{"compound": "indium gallium zinc oxide (InGaZnO4)", "space_group": "P2/m", "system": "F_i defect, Ga and Zn ordered in rows, charge 0, spin 1/2, about Cs symmetry, nucleus: O with 2 Ga at 1.81 to 2.00 Å, with the most spin", "method": "DFT-HSE06", "¹⁷O Fermi contact term [MHz]": -33.7, "anisotropic ¹⁷O hyperfine coupling constant b (A∥ = a + 2b) [MHz]": -92.6, "electric quadrupole interaction constant eQV_zz/h of O-17 [MHz]": -8.57, "quadrupolar asymmetry parameter ηQ": 0.80, "spin density integrated over the atom's Voronoi cell [electrons]": 0.566, "atomic s spin population ρs (PAW sphere) [electrons]": 0.008}
{"compound": "alpha-quartz silicon dioxide", "system": "C_O–Mg_Si complex, charge -1, spin 1/2, about C1 symmetry, nucleus: O with 1 C at 1.40 Å and 1 Si at 1.60 Å, 1.4 Å from the atom with the most spin", "method": "DFT-HSE06", "¹⁷O Fermi contact term [MHz]": -11.6, "anisotropic ¹⁷O hyperfine coupling constant b (A∥ = a + 2b) [MHz]": -16.5, "electric quadrupole interaction constant eQV_zz/h of O-17 [MHz]": -9.60, "quadrupolar asymmetry parameter ηQ": 0.31, "spin density integrated over the atom's Voronoi cell [electrons]": 0.094, "atomic s spin population ρs (PAW sphere) [electrons]": 0.002}